Computed values

Within PBE+D3, rhombohedral ordered Mg0.5Zn0.5Se (11-20) [No. 160] (4.1 Å thick film) is found to have a calculated E_gap of 2.94 eV.

Within PBE0@PBE, β-yttrium disilicate (1 1 0) (5.4 Å thick film) is found to have an EA of 1.70 eV.

A selenium dopant on a fluorine site in hexagonal F1 H4 P1 [No. 186] (1-in-6 replacement) was studied in DFT-PBEsol, where its substitutional energy equals 4.92 eV.

Within SevenNet-0 (machine-learned potential), rhombohedral ordered CdSe0.2Te0.8 [No. 160] is found to have an elastic stiffness constant C44 of 8.77 GPa.